Simulation summary

Formula & Space group & Case & Functional & Remark & Formation enthalpy [eV] \\
\hline
AgIn4AlSe8 & P-42m & neutral H interstitial, 28-atom cell, from the pure elements & MACE-MPA-0 (machine-learned potential) & - & 0.04 \\
Ni$_2$CaP$_2$O$_8$ & R-3, No. 148 & V$_{O}^{0}$ (3-fold site), 52-atom simulation cell, with respect to the elemental phases & r²SCAN & - & 4.43 \\
WYN$_3$ & R3c, No. 161 & W$_{Y}^{0}$, 40-atom simulation cell, with respect to the elemental phases & GGA-PBEsol & - & 5.24 \\
Mo$_2$Ti$_3$WC$_6$ & C2/m, No. 12 & V$_{C}^{0}$ (next to 1 Mo, 3 Ti and 2 W), 36-atom simulation cell, with respect to the elemental phases & PET-MAD-S 1.6 (machine-learned potential) & - & -0.29 \\
SnHf$_2$GeO$_8$ & P2/m, No. 10 & H$_{i}^{0}$, 24-atom simulation cell, with respect to the elemental phases & rev-vdW-DF2 & doubtful: it includes the strain energy of another functional's geometry & 1.01 \\
Ga$_6$CoLa & P4/mmm, No. 123 & V$_{Ga}^{0}$ (next to 2 Co and 3 Ga), 32-atom simulation cell, with respect to the elemental phases & GGA-PBEsol & - & 1.60 \\
LaZrTaN3 & P21/m & neutral La-on-Zr antisite, 24-atom cell, from the pure elements & GGA-PBEsol & - & 2.08 \\
BaGe$_3$Se$_4$ & Pm, No. 6 & V$_{Se}^{0}$ (site 4 of 4), 32-atom simulation cell, with respect to the elemental phases & HSE & - & 2.47 \\
AlCu$_5$P & P4/mmm, No. 123 & H$_{i}^{0}$, 28-atom simulation cell, with respect to the elemental phases & r²SCAN & - & 0.46 \\
ordered Ge$_{0.8}$Si$_{0.2}$ & Cm, No. 8 & V$_{Ge}^{0}$ (site 5 of 8), 50-atom supercell, Ge-rich conditions & GGA-PBEsol & - & 2.65 \\
MoNbS$_2$Se$_2$ & P-6m2, No. 187 & V$_{Mo}^{0}$, 24-atom simulation cell, with respect to the elemental phases & rev-vdW-DF2 & - & 4.97 \\
CaMg4Rh & Pmma & neutral Mg vacancy (5-fold site), 24-atom cell, from the pure elements & OFR2 & doubtful: it includes the strain energy of another functional's geometry & 1.47 \\
LaBa$_3$S$_4$ & P2/c, No. 13 & V$_{Ba}^{0}$ (site 2 of 3), 32-atom simulation cell, with respect to the elemental phases & GGA-PBEsol & - & 2.58 \\
AlTaHf$_2$C$_3$ & R3m, No. 160 & V$_{Hf}^{0}$ (site 2 of 2), 28-atom simulation cell, with respect to the elemental phases & MS-PBEl & doubtful: it includes the strain energy of another functional's geometry & 7.48 \\
GaBAs$_2$ & Fmm2, No. 42 & As$_{Ga}^{0}$ (site 2 of 2), 32-atom simulation cell, with respect to the elemental phases & PBEsol+D3(BJ) & doubtful: it includes the strain energy of another functional's geometry & 1.61 \\
Hf3Ta2NbC6 & P-1 & neutral C interstitial, 24-atom cell, from the pure elements & r²SCAN & - & 4.68 \\
Ga6AlAs4Sb3 & Cm & neutral As vacancy (site 3 of 4), 42-atom cell, from the pure elements & r2SCAN-L & doubtful: it includes the strain energy of another functional's geometry & 3.25 \\
InAg$_5$Ca & I-4m2, No. 119 & He$_{i}^{0}$, 28-atom simulation cell, with respect to the elemental phases & GAM & doubtful: it includes the strain energy of another functional's geometry & 1.81 \\
Sc$_5$NO$_5$ & C2/m, No. 12 & V$_{Sc}^{0}$ (site 3 of 3), 33-atom simulation cell, with respect to the elemental phases & vdW-DF & doubtful: it includes the strain energy of another functional's geometry & 2.07 \\
WVTiSi$_6$ & P2, No. 3 & v$_{W}^{0}$, 36-atom simulation cell, with respect to the elemental phases & HSE & doubtful: it includes the strain energy of another functional's geometry & 3.42 \\
CaLaAgSe3 & Cmcm & neutral La vacancy, 36-atom cell, from the pure elements & GGA-PBEsol & doubtful: the cell's symmetry or starting geometry may have kept it from a lower structure & 7.43 \\
Y3Sc4AlN8 & P2 & neutral Al-on-Sc antisite (site 4 of 4), 32-atom cell, from the pure elements & WC & doubtful: it includes the strain energy of another functional's geometry & 2.25 \\
TiHf$_2$S$_2$Se$_4$ & P3m1, No. 156 & S$_{Se}^{0}$ (site 1 of 4), 36-atom simulation cell, with respect to the elemental phases & LDA & doubtful: it includes the strain energy of another functional's geometry & -0.54 \\
Pd$_3$Sc$_3$Mg$_2$ & P6$_3$/mcm, No. 193 & Pd$_{Sc}^{0}$, 32-atom simulation cell, with respect to the elemental phases & r2SCAN+SOC & doubtful: it includes the strain energy of another functional's geometry & 0.46 \\
ordered In$_{0.375}$Ga$_{0.625}$N & Pm, No. 6 & V$_{In}^{0}$ (site 1 of 3), 32-atom simulation cell, with respect to the elemental phases & PET-OMat-S (machine-learned potential) & - & 5.48 \\
Cu$_3$Co$_2$Zr$_3$ & P31m, No. 157 & Cu$_{Zr}^{0}$, 24-atom simulation cell, with respect to the elemental phases & HSE & doubtful: it includes the strain energy of another functional's geometry & 1.71 \\
W2Sn2S7Se & Cm & neutral Se-on-Sn antisite (next to 5 S and 1 Se), 36-atom cell, from the pure elements & GGA-PBEsol & - & 1.48 \\
Au8Ag3Ga2 & Cmmm & neutral Ag vacancy (10-fold site), 26-atom cell, from the pure elements & HSE & doubtful: it includes the strain energy of another functional's geometry & 0.68 \\
SnAg$_4$Ba$_2$Ge$_3$ & P-4m2, No. 115 & V$_{Ge}^{0}$ (5-fold site), 30-atom simulation cell, with respect to the elemental phases & GGA-PBEsol & doubtful & 1.45 \\
La$_4$Ge$_3$ & I-43d, No. 220 & La$_{i}^{0}$, 28-atom supercell, La-rich conditions & HSE & doubtful: it includes the strain energy of another functional's geometry & 2.35 \\
La6P3As2Bi & P-1 & neutral As vacancy, 36-atom cell, from the pure elements & r2SCAN+D3(BJ) & - & 3.39 \\
Pt$_2$RhB & Pmmn, No. 59 & Pt$_{Rh}^{0}$, 32-atom simulation cell, with respect to the elemental phases & BEEF-vdW & doubtful: it includes the strain energy of another functional's geometry & 0.14 \\